Simulation summary

With DFT (LDA), we obtain for Ruddlesden-Popper Sr5Ti4O13 ((001) film at -0.5% biaxial strain, space group Ccce, the ideal Ruddlesden-Popper cell's axes a ≤ b, single domain at 0 K and fixed strain) (remark: the same calculation in r2SCAN+rVV10 missed its lab check) a mean zero-frequency dielectric permittivity ε(0) of 125, a static out-of-plane permittivity of 47.5, a static k-value in the a direction of 163, a static dielectric tensor component ε_bb of 163 and a static dielectric constant along c of 47.5.
Calculations on a rutile cell of 8 TiO2 formula units in which zirconium replaces 1 of the titanium atoms ((110) film clamped to the lattice of SnO2, space group P1, the ideal rutile cell's axes a ≤ b, single domain at 0 K and fixed strain) with DFT (PBEsol) (remark: the same calculation in r2SCAN+rVV10 missed its lab check; functionals give different space groups; for one orientation of the dopants; the cell is polar, so this may be a frozen ferroelectric's response; undoped rutile TiO2 comes out much too soft) yield a mean zero-frequency dielectric permittivity ε(0) of 122, a static out-of-plane permittivity of 80.5, a static k-value in the a direction of 77.4, a static dielectric tensor component ε_bb of 63.1 and a static dielectric constant along c of 225.
With DFT (PBEsol), we obtain for monoclinic (P21/c) Hf0.5Zr0.5O2 with La on 6.25% of the cation sites and Ta on 6.25% of the cation sites (clamped to the polar phase's (001) plane at -2% biaxial strain, in its own lowest orientation, one quasi-random Hf14Zr14La2Ta2O64 cell) (remark: not checked against measurements) a tr(ε^S)/3 (static, relative) of 20.2, a static κ normal to the film at fixed strain, long axis out-of-plane, 2-fold axis in-plane of 16.8, a direction-averaged optical permittivity of 5.19, a smallest principal value of ε_r^S (static) of 16.6, an intermediate principal static κ at fixed strain of 20.9 and a maximum principal static dielectric constant, strain-clamped of 23.1.
With DFT (LDA), we obtain for the rutile polymorph of TiO2 ((110) film at -2% biaxial strain, space group Imma, the ideal rutile cell's axes a ≤ b, single domain at 0 K and fixed strain) (remark: the same calculation in r2SCAN+rVV10 missed its lab check; undoped rutile TiO2 comes out much too soft) a mean zero-frequency dielectric permittivity ε(0) of 110, a static out-of-plane permittivity of 132, a static k-value in the a direction of 95.1, a static dielectric tensor component ε_bb of 95.1 and a static dielectric constant along c of 141.
Calculations on O-deficient La-doped monoclinic HfO2 (P21/c), 6.25% of cations replaced by La, 1.56% of O sites vacant to balance the dopant and 3.12% more vacant and uncompensated (unstressed, disorder represented by a single Hf30La2O61 quasirandom cell) with DFT (PBEsol) (remark: not checked against measurements; the gap is narrow, which makes responses unsure) yield a tr(ε^S)/3 (static, relative) of 20.7, a direction-averaged optical permittivity of 6.05, a smallest principal value of ε_r^S (static) of 16.3, an intermediate principal static κ at fixed strain of 20.7 and a maximum principal static dielectric constant, strain-clamped of 25.0.
With DFT (r2SCAN), we obtain for germanium-doped Pca2_1 ZrO2 (6.25% of cation sites) with the dopants filling neighbouring cation planes perpendicular to the polar c axis successively (Zr30Ge2O64 periodic cell, no epitaxial constraint, relaxed lattice) a tr(ε^S)/3 (static, relative) of 29.1, a low-frequency dielectric constant along [100], the long axis, at constant strain of 20.9, an ε_22^S (static) of 31.1 and a static dielectric constant along the polar c axis at fixed strain of 35.5.
Calculations on rutile TiO2 with 2 Bi for Ti and 1 O vacancy in 8 formula units (lowest arrangement found, stress-free, space group Cm, the ideal rutile cell's axes a ≤ b, single domain at 0 K and fixed strain) with DFT (LDA) (remark: the same calculation in r2SCAN+rVV10 missed its lab check; the cell is polar, so this may be a frozen ferroelectric's response; undoped rutile TiO2 comes out much too soft) yield a mean zero-frequency dielectric permittivity ε(0) of 34.2, a static k-value in the a direction of 31.5, a static dielectric tensor component ε_bb of 31.5 and a static dielectric constant along c of 39.5.
Calculations on HfO2:Ba (Pca2₁, 3.12% cation-site substitution, 1.56% of O sites vacant for charge balance) ((001) epitaxial film, -2% biaxial strain, alloy modeled by one Hf31BaO63 SQS) with DFT (LDA) (remark: not checked against measurements) yield a tr(ε^S)/3 (static, relative) of 20.1, a static dielectric constant normal to the film at fixed strain of 21.4, a direction-averaged optical permittivity of 5.16, a low-frequency dielectric constant along [100], the long axis, at constant strain of 18.1, an ε_22^S (static) of 20.9 and a static dielectric constant along the polar c axis at fixed strain of 21.4.
With DFT (LDA), we obtain for a B1-MgO/B1-BeO (001) superlattice (5 and 1 cation planes in turn, stress-free, space group Pmc21, pseudocubic axes a ≤ b, single domain at 0 K and fixed strain) (remark: not checked against measurements; functionals give different space groups; r2SCAN+rVV10 misses the rise in permittivity seen in real (Be,Mg)O films) a mean zero-frequency dielectric permittivity ε(0) of 12.5, a static dielectric constant perpendicular to the layers of 18.1, a static k-value in the a direction of 9.61, a static dielectric tensor component ε_bb of 9.74 and a static dielectric constant along c of 18.1.
Calculations on HfO2:In (Pca2₁, 6.25% cation-site substitution, 1.56% of O sites vacant for charge balance) (unstressed, disorder represented by a single Hf30In2O63 quasirandom cell) with hybrid DFT (HSE06) yield a tr(ε^S)/3 (static, relative) of 20.5, a low-frequency dielectric constant along [100], the long axis, at constant strain of 18.1, an ε_22^S (static) of 21.8 and a static dielectric constant along the polar c axis at fixed strain of 21.7.
Calculations on the polar o-phase of ZrO2 (Pca2₁) (-1% biaxial strain in the (001) plane of the film) with DFT (PBEsol) (remark: not checked against measurements) yield a tr(ε^S)/3 (static, relative) of 25.4, a static dielectric constant normal to the film at fixed strain of 26.8, a direction-averaged optical permittivity of 5.53, a low-frequency dielectric constant along [100], the long axis, at constant strain of 21.9, an ε_22^S (static) of 27.4 and a static dielectric constant along the polar c axis at fixed strain of 26.8.
With r²SCAN+rVV10, we obtain for Hf0.5Zr0.5O2:Ca (Pca2₁, 3.12% cation-site substitution, 1.56% of O sites vacant for charge balance) ((111) epitaxial film, 0% biaxial strain, alloy modeled by one Zr16Hf15CaO63 SQS) (remark: not checked against measurements) a tr(ε^S)/3 (static, relative) of 23.1, a static dielectric constant normal to the film at fixed strain of 23.4, a direction-averaged optical permittivity of 4.83, a low-frequency dielectric constant along [100], the long axis, at constant strain of 20.0, an ε_22^S (static) of 24.4 and a static dielectric constant along the polar c axis at fixed strain of 24.8.